First-principles data

With GGA-PBE, we obtain for NiPdPtFe in Pmmm (P = 4 GPa) a net magnetization of 1.16 Bohr magnetons per atom. Calculations on VPtTe4 in P2/m (at 6 GPa) with GGA-PBEsol yield a net magnetization of 0.26 Bohr magnetons per atom. Calculations on Mn3Cr3Li4O12 in F222 with PBE+U yield a net magnetization of 0.86 Bohr magnetons per atom. Calculations on Gd3NCl6 in P-1 with PBE+U yield a net magnetization of 0.00 Bohr magnetons per atom. Calculations on MnCaF4 in I4/mcm (+2.4% isotropic strain within the (001) plane) with GGA-PBEsol yield a net magnetization of 0.83 Bohr magnetons per atom. With r2SCAN+rVV10, we obtain for MnHg2S3 in I-4m2 a net magnetization of 0.00 Bohr magnetons per atom. With r²SCAN, we obtain for dipotassium manganese tetrafluoride (K2MnF4) in I4/mmm (+1% isotropic strain within the (001) plane) a net magnetization of 0.00 Bohr magnetons per atom. With GGA-PBE, we obtain for MoNbO5 in Amm2 (-2.25% isotropic strain within the (001) plane) (remark: doubtful) a net magnetization of 0.03 Bohr magnetons per atom. With PBE+U, we obtain for Re2VCsO8 in P-3m1 a net magnetization of 0.17 Bohr magnetons per atom. Calculations on Hf2ZrMoO8 in Pmm2 with GGA-PBEsol yield a net magnetization of 0.17 Bohr magnetons per atom. With GGA-PBEsol, we obtain for Cu3Co3MnNb in P-4m2 a net magnetization of 0.63 Bohr magnetons per atom. Calculations on MnFePd6 in P4/mmm (on the lattice of MnFeNi6) with GGA-PBEsol yield a net magnetization of 0.99 Bohr magnetons per atom. With GGA-PBE, we obtain for ZnMn4O8 in C2/m (+1.6% isotropic strain within the (001) plane) a net magnetization of 0.15 Bohr magnetons per atom. Calculations on MnTe in Fm-3m (+1.5% biaxial strain in the (111) plane) with r²SCAN (remark: not the ground state) yield a net magnetization of 2.40 Bohr magnetons per atom. With GGA-PBEsol, we obtain for SrFePt in Imma (-2.4% uniaxial strain along [100]) a net magnetization of 0.87 Bohr magnetons per atom. Calculations on L12 FePd3 with r²SCAN yield a net magnetization of 1.10 Bohr magnetons per atom. In experiments on it, the saturation moment per atom is 1.1 μB (Cu3Au type, atomically ordered, low temperature). Calculations on CsCl-type iron monoaluminide (+1.6% isotropic strain within the (001) plane) with DFT-LDA yield a net magnetization of 0.36 Bohr magnetons per atom. Calculations on ordered Cs0.5Rb0.5Fe2As2 in Cmmm (-2.4% isotropic strain within the (100) plane) with GGA-PBEsol yield a net magnetization of 0.31 Bohr magnetons per atom. Calculations on Ti2ZrNbO8 in I-4m2 with r²SCAN yield a net magnetization of 0.08 Bohr magnetons per atom. With GGA-PBE, we obtain for ZrSnVSe6 in P3m1 a net magnetization of 0.13 Bohr magnetons per atom. Calculations on Ba2MnNiO6 in P4/mmm (+0.5% uniaxial strain along [110]) with GGA-PBEsol yield a net magnetization of 0.41 Bohr magnetons per atom. With GGA-PBE, we obtain for SnMn3N in R-3m (+1.5% isotropic strain within the (0001) plane) a net magnetization of 0.00 Bohr magnetons per atom. In experiments on unstrained SnMn3N (perovskite, Pm-3m), the saturation moment per atom is 0.396 μB (ferromagnetic, per Mn atom). Calculations on MgMn6P4 in Amm2 with GGA-PBE yield a net magnetization of 0.00 Bohr magnetons per atom. Calculations on B2 NiMn in Pm-3m with PW91 yield a net magnetization of 2.17 Bohr magnetons per atom. Calculations on Fe9Pt2Ni in P4/mmm with GGA-PBEsol yield a net magnetization of 2.17 Bohr magnetons per atom. With GGA-PBE, we obtain for Sn3Co3K in Pmmn a net magnetization of 0.33 Bohr magnetons per atom. With HSE03, we obtain for rhombohedral LaFeO3 in R-3c (spins alternating (0001) planes) a net magnetization of 0.00 Bohr magnetons per atom. Experimentally, LaFeO3 (orthorhombic perovskite, Pnma) has a saturation moment per atom of 0.0088 μB (single crystal, in a saturating field, weak ferromagnetic moment of canted antiferromagnet, bulk). With GGA-PBEsol, we obtain for FeCa3N3 in P6_3/m (-0.5% isotropic strain within the (0001) plane) a net magnetization of 0.00 Bohr magnetons per atom. With GGA-PBE, we obtain for Pd3Ni2Au4Sb3 in P3m1 a net magnetization of 0.08 Bohr magnetons per atom. Calculations on ordered Mo0.5W0.5Co2 in F-43m with r²SCAN (remark: doubtful) yield a net magnetization of 1.20 Bohr magnetons per atom. With GGA-PBEsol, we obtain for Cr2GaCuSe6 in R3 (+0.5% [0001] uniaxial strain) a net magnetization of 0.44 Bohr magnetons per atom. Calculations on CoRh in P-3m1 with PW91 yield a net magnetization of 0.00 Bohr magnetons per atom.